Simulation summary

Compound & Space group & Theory & Plasma frequency [eV] & Rms Fermi velocity [×10⁵ m/s] & Resistivity times mean free path [×10⁻¹⁶ Ω m²] & Lowest plasma frequency [eV] & Highest plasma frequency [eV] & Resistivity times mean free path along best axis [×10⁻¹⁶ Ω m²] \\
\hline
Ba2MnPuSe5 & Cmc21 & r2SCAN+rVV10 & 0.49 & 1.12 & 317 & 0.13 & 0.59 & 189 \\